- Sr3Ag2Sn2P4 in P-3m1, trigonal: HSE06 DOS within ~0.4 eV of EF 0.194 states/eV per atom
- CaAu2Si2 in Fmmm, orthorhombic: PBEsol DOS within ~0.4 eV of EF 0.297 states/eV per atom
- CaTaO3 in P4/mbm, tetragonal: LDA DOS within ~0.4 eV of EF 0.245 states/eV per atom, Voigt–Reuss–Hill shear modulus 83.77 GPa, Young's modulus E in the Hill approximation 219.9 GPa, C11 256.8 GPa, C12 150.1 GPa, C13 124.2 GPa
- PdTe in Cmcm: LDA DOS within ~0.4 eV of EF 0.511 states/eV per atom